Simulation summary

GaAs<sub>0.3125</sub>Sb<sub>0.6875</sub>–Al<sub>0.875</sub>Ga<sub>0.125</sub>As<sub>0.9375</sub>Sb<sub>0.0625</sub> heterointerface on a (001) InP substrate; HSE06 + spin-orbit coupling; CBM of the second layer relative to the first layer 0.0506 eV; VBM of the first layer relative to the second layer 0.846 eV; calculated E<sub>g</sub>(first layer) 0.652 eV; calculated E<sub>g</sub>(second layer) 1.55 eV
Co(111) (Fm-3m)/B(10-11) (R-3m) stack; r²SCAN+rVV10; minimum interfacial distance 2.07 Å; interface dipole 0.291 eV
film of SnO<sub>2</sub>(110) (P4<sub>2</sub>/mnm) on CrSBr(001) (Pmmn); r²SCAN+rVV10 with HSE06 band edges; VBM of the film relative to the substrate -2.08 eV; CBM of the film relative to the substrate -0.963 eV
Pt(111) (Fm-3m)/Na<sub>2</sub>PtO<sub>2</sub>(011) (Immm) stack; r²SCAN+rVV10; minimum interfacial distance 2.87 Å; interface dipole 3.62 eV
LiF(100) (Fm-3m)/La<sub>2</sub>Si<sub>2</sub>O<sub>7</sub>(001) (P2<sub>1</sub>/c) stack; r²SCAN+rVV10; ideal work of separation (W<sub>sep</sub>) 0.750 J/m2; minimum interfacial distance 1.81 Å; interface dipole -1.10 eV
film of NaI(110) (Fm-3m) on OsSb<sub>2</sub>(110) (Pnnm); r²SCAN+rVV10 with HSE06 band edges; VBM of the film relative to the substrate -1.19 eV; CBM of the film relative to the substrate 2.39 eV
TaN(10-11) (P-62m)/Ga<sub>2</sub>AsP(112) (P-4m2) [zincblende (110)] stack; r²SCAN+rVV10; minimum interfacial distance 2.00 Å; interface dipole -0.419 eV
ZrSe<sub>2</sub> bilayer; r²SCAN+rVV10 (remark: this method failed a lab check: work of separation); work of adhesion (W<sub>ad</sub>) 0.289 J/m2
Mg<sub>4</sub>As<sub>2</sub>O<sub>9</sub> (P-3c1, #165); G0W0 from r²SCAN (with r²SCAN's spin-orbit coupling added); calculated direct QP gap (G₀W₀+SOC) 6.64 eV; lowest direct bandgap relative to the fundamental bandgap (one-shot GW with spin-orbit interaction) 0.05 eV
film of MgBr<sub>2</sub>(0001) (P-3m1) on AgScSe<sub>2</sub>(0001) (P-3m1), fit 2; r²SCAN+rVV10 with HSE06 band edges; VBM of the film relative to the substrate -4.30 eV; CBM of the film relative to the substrate -0.192 eV
film of RbBr(100) (Fm-3m) on RbLaO<sub>2</sub>(10-14) (R-3m); r²SCAN+rVV10 with HSE06 band edges; VBM of the film relative to the substrate -1.89 eV; CBM of the film relative to the substrate -1.28 eV
β-Ga<sub>2</sub>O<sub>3</sub>–β-Al<sub>0.75</sub>In<sub>0.25</sub>GaO<sub>3</sub> heterointerface on a (001) β-Al<sub>0.5</sub>Ga<sub>1.5</sub>O<sub>3</sub> substrate; a dielectric-dependent hybrid + spin-orbit coupling; CBM of the second layer relative to the first layer 0.415 eV; calculated E<sub>g</sub>(first layer) 5.15 eV; calculated E<sub>g</sub>(second layer) 5.58 eV
Al<sub>0.6875</sub>Ga<sub>0.3125</sub>N–AlN heterointerface on a (10−10) Al<sub>0.54</sub>Ga<sub>0.46</sub>N substrate; HSE06 + spin-orbit coupling (remark: this method failed a lab check: barrier for holes); VBM of the first layer relative to the second layer 0.354 eV
film of GeS(100) (Pnma) on RbLuSe<sub>2</sub>(11-20) (R-3m); r²SCAN+rVV10 with HSE06 band edges; VBM of the film relative to the substrate 0.442 eV; CBM of the film relative to the substrate -0.524 eV
MgS2 (Pa-3); DD-r²SCANH; calculated band gap 4.13 eV
Hf<sub>6</sub>ZnAl (Fm-3m, #225); r2SCAN meta-GGA; net spin moment 0.00 μB/atom
film of InP(100) (F-43m) on Te(10-10) (P3<sub>1</sub>21); r²SCAN+rVV10 with HSE06 band edges; VBM of the film relative to the substrate -1.30 eV; CBM of the film relative to the substrate -0.325 eV
film of ZnAl<sub>2</sub>O<sub>4</sub>(110) (Fd-3m) on BaTiO<sub>3</sub>(110) (P4mm), fit 2; r²SCAN+rVV10 with HSE06 band edges; VBM of the film relative to the substrate -0.172 eV; CBM of the film relative to the substrate 2.58 eV
film of Si<sub>2</sub>N<sub>2</sub>O(110) (Cmc2<sub>1</sub>) on SbI<sub>3</sub>(01-12) (R-3); r²SCAN+rVV10 with HSE06 band edges; VBM of the film relative to the substrate -0.928 eV; CBM of the film relative to the substrate 3.53 eV
F-43m AlAs(110) on I-42d CuAlSe2(110); r²SCAN+rVV10 with HSE06 band edges; VBM of the film relative to the substrate 0.262 eV; CBM of the film relative to the substrate -0.0682 eV
Hf<sub>2</sub>BSb (P6<sub>3</sub>/mmc, #194); r2SCAN meta-GGA; shear modulus 71 GPa; Young modulus 180 GPa
Zr<sub>2</sub>Te(30-32) (P-62m, #189); r2SCAN meta-GGA; WF 3.74 eV
Co<sub>2</sub>FeAl(110) (Fm-3m)/MgAl<sub>2</sub>O<sub>4</sub>(110) (Fd-3m) stack; r²SCAN+rVV10 (remark: this method failed a lab check: work of separation); ideal work of separation (W<sub>sep</sub>) 1.34 J/m2
SrThN<sub>2</sub> (R-3m, #166); r2SCAN meta-GGA; density ρ 7.89 g/cm^3; energy relative to competing phases -179 meV per atom; cohesive energy per atom 5.86 eV/atom
In0.3125Ga0.6875As0.5625Sb0.4375/In0.0625Al0.9375As on In0.25Al0.75As(001); HSE06 + spin-orbit coupling; CBM of the second layer relative to the first layer 0.273 eV; VBM of the first layer relative to the second layer 1.11 eV; calculated E<sub>g</sub>(first layer) 0.466 eV; calculated E<sub>g</sub>(second layer) 1.85 eV
interface between PdSi and Ge(111); r²SCAN with HSE06 band edges; barrier height Φ<sub>Bn</sub> 0.668 eV; barrier height Φ<sub>Bp</sub> -0.0153 eV
interface between Mo and Si(111); r²SCAN with HSE06 band edges; barrier height Φ<sub>Bn</sub> 0.465 eV; barrier height Φ<sub>Bp</sub> 0.654 eV [observed: Mo on Si: Schottky barrier for electrons 0.68 eV (single crystal, (111) face, n-type, I-V), Schottky barrier for holes 0.42 eV (300 K, p-type, approximate)]
ThIr<sub>5</sub>(0001) (P6/mmm)/AlSb(111)A (F-43m), fit 2; r²SCAN+rVV10 with HSE06 band edges (remark: this method failed a lab check: a barrier's change between two metals on one substrate); barrier height Φ<sub>Bn</sub> 0.748 eV; barrier height Φ<sub>Bp</sub> 0.806 eV
Ag(110) (Fm-3m)/CdS(110) (F-43m); r²SCAN+rVV10 with HSE06 band edges (remark: this method failed a lab check: a barrier's change between two metals on one substrate); barrier height Φ<sub>Bn</sub> 0.550 eV; barrier height Φ<sub>Bp</sub> 1.56 eV [observed: Ag on CdS: Schottky barrier for electrons 0.56 eV (300 K, n-type, highest reported value)]
BaSnO<sub>3</sub>(110) (Pm-3m)/SnO<sub>2</sub>(100) (P4<sub>2</sub>/mnm) stack; r²SCAN+rVV10; ideal work of separation (W<sub>sep</sub>) 2.26 J/m2; minimum interfacial distance 2.03 Å; interface dipole -1.43 eV
SrBeSiO<sub>4</sub>(110) (P4<sub>1</sub>22, #91); r2SCAN meta-GGA (remark: perhaps lowered by a distortion); surface energy γ 1.07 J/m2
B<sub>13</sub>CN (P2<sub>1</sub>/m, #11); r²SCAN+rVV10; net spin moment 0.00 μB/atom